Computed values

According to r²SCAN, for the best-conducting or the mean polarisation, G-phase MnAl12 (remark: above a zero of ε1 at 0.55 eV that is too damped to count) has an energy of the first plasmon for the polarisation of highest conductivity or averaged over polarisations of 16.60 eV.